First-principles data

| formula | symmetry | system | method | remark | result |
|---|---|---|---|---|---|
| monoclinic HfO2 | P21/c | Os on Hf's site, charge 0, spin 1, about C1 symmetry, nucleus: O with 1 Os at 2.09 Å and 3 Hf at 2.16 to 2.29 Å, 2.09 Å from the atom with the most spin | r2SCAN on HSE06 geometries | - | ¹⁷O quadrupolar coupling constant C$_{Q}$ -2.84 MHz; local spin population from Voronoi analysis 0.069 electrons |
| reaction SiH3CH3* → CH3* + SiH3* on Ni-terminated δ-Ni2Si(100) (axes b < a < c) precovered with 7.6 CH3 per nm² | - | supercell area of 1.05 nm² | harmonic transition-state theory on rev-vdW-DF2 | this method missed its lab check on clean surfaces' barriers; the layer rearranges into a higher form than its reference, and a lower one may exist; the search may have missed a lower arrangement of the layer; only an estimate, as no saddle converged | log₁₀ of the forward rate constant k$_{f}$ (s⁻¹) at 200 °C -14.3; log₁₀ of the forward rate constant k$_{f}$ (s⁻¹) at 300 °C -10.1; log₁₀ of the forward rate constant k$_{f}$ (s⁻¹) at 400 °C -7.1; log10 of the reverse rate constant in s⁻¹ at 300 °C, per site at unit coverages 4.8; log10 γ (reaction probability per gas-phase collision with the surface, no blocking by the layer, 300 °C) -23.0 |
| fragmentation of surface-bound CH$_{3}$N(CH$_{3}$)CH$_{2}$CHN(CH$_{3}$)CH$_{3}$ into CH$_{3}$N(CH$_{3}$)CH$_{2}$CH and N(CH$_{3}$)$_{2}$ adsorbates on NiSi(010) (Ni and Si in the terminating layer, unit cell edges b < a < c) | - | - | r2SCAN+rVV10//rev-vdW-DF2 | not checked against measurements | reaction energy relative to isolated adsorbed species, without coadsorbate interactions -0.85 eV |
| gallium zinc oxide (amorphous, 1 Ga per 1 Zn) | - | Ga atom (bonded to 4 O; 2.89 Å from the defect) at an O vacancy (charge +2; the missing O was bonded to 2 Ga and 1 Zn; nearest metals Zn at 1.5 Å, Ga at 2.1 Å, Ga at 2.9 Å, Zn at 3.1 Å and Ga at 3.3 Å) | DFT (r2SCAN) | such values missed their lab check; a learned potential made the glass; includes a lasting rearrangement of the glass | ⁷¹Ga quadrupole coupling C_Q (eQV_zz/h) -17.5 MHz; electric field gradient asymmetry parameter 0.72 |
| β-Si3N4(0001) with 6.0 NH2 and 6.0 NH per nm² | - | reaction N-H* + In(NMe2)3 → N-In(NMe2)2* + HNMe2 (first ligand exchange), 1.50 nm² cell | r2SCAN+rVV10 | this method missed its lab check on barriers | activation energy from the adsorbed state 0.50 eV; transition-state energy relative to the separated reactants -0.97 eV; reverse barrier from the adsorbed products 0.83 eV; largest energy rise from any state to any later state along the reaction coordinate, including product desorption 0.57 eV |
| interstitial O in amorphous In-Ga oxide (In:Ga = 2:1) | - | at a site where it rests at charge 0 as a peroxide ion, with O bonded to In at 2.18 Å, In at 2.23 Å, In at 2.26 Å, and O bonded to In at 2.17 Å, In at 2.43 Å, In at 2.56 Å, Fermi level at the conduction band minimum, against ½O2 | HISS | a learned potential made the glass; not checked against measurements, and a related check on crystals missed; one site in one model | energy of formation for charge state -2 -1.87 eV |
| O_i defect in amorphous In-Ga-Zn oxide, cation ratio In:Ga:Zn = 1:4:1 | - | - | DD-PBE0 | a learned potential made the glass; not checked against measurements; it may sooner change its charge at most sites; a lower hop is often missed | standard deviation over sites of the lowest single-hop barrier (charge 0, the O-O bond passes to another pair of O) 0.27 eV |
| indium gallium oxide (amorphous, 3 In per 1 Ga) | - | In atom (bonded to 5 O and 1 H; to 6 O without the defect; 2.36 Å from the defect) at an O vacancy holding one H (charge +1; as H on metal; the missing O was bonded to 3 In and 1 Ga; nearest metals In at 2.0 Å, In at 2.4 Å, Ga at 2.5 Å, In at 2.6 Å and In at 2.8 Å) | DFT (r2SCAN) | such values missed their lab check, which had only other elements; a learned potential made the glass; includes a lasting rearrangement of the glass | ¹¹⁵In quadrupolar coupling constant C_Q 247 MHz; electric field gradient asymmetry parameter 0.35 |
| Mo | Im-3m | W-H pair (W on Mo's site and interstitial H), 108-site supercell, 5.30 Å apart, sharing no host neighbours, H beside 4 Mo | DFT (r2SCAN) | not checked against measurements | binding energy of the complex (positive if association is favoured) 0.002 eV |
| surface-hydroxylated m-ZrO$_{2}$($\bar{1}$11) (4.5 OH_br/nm²) | - | surface O atom (bonded to 3 Zr, and to Si of the adsorbate; 0.8 Å below the adsorbate-free surface's top heavy atom) beside intact adsorbed Si(OEt)4, at a coverage of 0.75/nm² | HSE06 ΔSCF on r2SCAN+rVV10 geometries | its lab check passed, but had no case like this; a bond of the surface opens | E$_{B}$(O 1s) (adsorbate-free surface E$_{vac}$ = 0, calibrated to one experimental line) 535.59 eV; E$_{B}$(O 1s) − E$_{B}$(substrate O 1s) 0.95 eV |
| V_N–H pair near the HfO$_{2}$/GaN(0001) heterointerface | - | 1.5 Å inside GaN from interface 1, HfO$_{2}$/GaN on the (0001) Ga face | hybrid DFT (HSE06) | one site in one model; the passivant doesn't stay bonded at the defect; its depth differs with its charge; this method missed its lab check | isotropic Ga-69 hyperfine coupling constant of the atom with the largest spin density, charge state +3 1436.2 MHz |
| a Si dangling bond (backed by three Si) near the interface of Al2O3 on Si(001) | - | 0.9 Å into the Si from interface 1, the upper (001) face of Si against Al2O3, total charge -1, reaction: Si-H + H in a bond of the channel → bare Si + H2 | HSE06 + transition-state theory with a kT/h prefactor | one path at one site in one model; the bonds that change differ from those named; this method missed its lab check | log10 of the forward rate constant (s⁻¹) from the ZPE-corrected barrier at 125 °C -11.7; log10 of the forward rate constant (s⁻¹) from the ZPE-corrected barrier at 400 °C -1.4 |
| Cu$_{2}$O | Pn$\bar{3}$m, No. 224 | magnesium-magnesium pair (MgCu–MgCu), defect charge of +2 | DFT (r2SCAN) | - | mean Bader charge per atom for 2 O atoms lying 1.6 Å from the defect center -1.31 e; mean Bader charge per atom for 2 O atoms lying 2.5 Å from the defect center -1.22 e; net atomic charge from Bader analysis for one Cu atom 2.8 Å from the center of the defect 0.50 e; net atomic charge from Bader analysis for one Cu atom 3.0 Å from the center of the defect 0.52 e; Bader charge of one Cu atom 3.4 Å from the defect center (lower value of the 2 types at that distance) 0.39 e; Bader charge on a single Cu atom at 3.4 Å from the defect centre, the higher of 2 distinct values there 0.51 e |
| orthorhombic Sb$_{2}$Se$_{3}$ | Pnma, No. 62 | boron in an interstitial position ($\mathrm{B_{i}}$) | DD-RSH-CAM | a lower state may be missing; this method missed its lab check | E(3+/+) - E$_{VBM}$ 0.51 eV; E$_{CBM}$ - E(3+/+) 0.86 eV; E(+/-) - E$_{VBM}$ 1.23 eV; E$_{CBM}$ - E(+/-) 0.15 eV |
| elementary step SiH$_{2}$Cl$_{2}$* → SiHCl$_{2}$* + H* on Mo$_{3}$Si(110) (Si termination) with PF$_{3}$ pre-adsorbed at 3.7 per nm² | - | supercell area of 1.35 nm² | rev-vdW-DF2 | not checked against measurements; the layer rearranges into a higher form than its reference, and a lower one may exist; an adsorbed state may be short-lived | reaction energy relative to isolated adsorbed species, without coadsorbate interactions -0.24 eV |
| cassiterite (SnO$_{2}$) | - | zinc-niobium pair (ZnSn–NbSn), charge 0, spin 1/2, about Cs symmetry, nucleus: O with 2 Sn at 2.14 to 2.17 Å and 1 Zn at 2.27 Å, with the most spin | DD-PBE0 on HSE06 geometries | - | ¹⁷O Fermi contact term -50.8 MHz; ¹⁷O dipolar hyperfine coupling T (A∥ = a$_{iso}$ + 2T) -133 MHz; ¹⁷O quadrupolar coupling constant C$_{Q}$ -14.0 MHz; local spin population from Voronoi analysis 0.919 electrons |